Computed values

When ZrSiO4 (Pmn21) is calculated with r2SCAN, the formation energy is -3.00 eV/atom. Measurements on ZrSiO4 (zircon, I41/amd) find a formation enthalpy of -2034.2 kJ/mol, or -3.5138 eV/atom (298.15 K). We ran PBEsol on a (100) thin film of Y2HfGa2 (~14 Å thick, indexed on the ordered crystal's axes, outermost Ga replaced by Pb) and found that its work function is 3.52 eV.